Computed values

| Compound | Symmetry | System | Theory | Remark | Equilibrium E_a for W-vacancy-assisted diffusion from the ground-state site, W-rich [eV] | Q (V_C mechanism, equilibrium, W-rich, from the most stable site) [eV] | Q (V_W mechanism, equilibrium, C-rich, from the most stable site) [eV] | Equilibrium E_a for C-vacancy-assisted diffusion from the ground-state site, C-rich [eV] |
|---|---|---|---|---|---|---|---|---|
| hexagonal tungsten carbide (WC) | P-6m2 | Zn solute, rich limits set by the pure elements or spontaneous vacancies, ignoring other compounds | RPBE on r2SCAN geometries | the same calculation in r2SCAN missed its lab check | 8.56 | 6.03 | 8.15 | 7.25 |